Simulation summary

Crystal  Symmetry  Method  G_Hill [GPa]  Hill Young's modulus E_H [GPa]  ν_H
Pd3Co4  C2/m, no. 12  SevenNet-l3i5 (machine-learned potential)  58.09  155.9  0.342